Computed values

compound; symmetry; method; result
C12H17NO3S; P-1; r2SCAN+rVV10; "nearest-neighbour bond length d(C–H) 1.08 angstrom; nearest-neighbour bond length d(C–O) 1.24 angstrom; nearest-neighbour bond length d(C–N) 1.34 angstrom; shortest C–C distance 1.39 angstrom; nearest-neighbour bond length d(O–S) 1.44 angstrom"
monoclinic K2BaThO4; #10; DFT-r2SCAN; "nearest-neighbour bond length d(Th–O) 2.27 angstrom; nearest-neighbour bond length d(Ba–O) 2.65 angstrom; nearest-neighbour bond length d(K–O) 2.78 angstrom"
tetragonal PtSeCl; #131; DFT-r2SCAN; "nearest-neighbour bond length d(Pt–Cl) 2.43 angstrom; nearest-neighbour bond length d(Pt–Se) 2.43 angstrom"
tetragonal CsRb2Ca2Br7; #139; r2SCAN+rVV10; "nearest-neighbour bond length d(Ca–Br) 2.81 angstrom; nearest-neighbour bond length d(Rb–Br) 3.34 angstrom; nearest-neighbour bond length d(Cs–Br) 3.94 angstrom"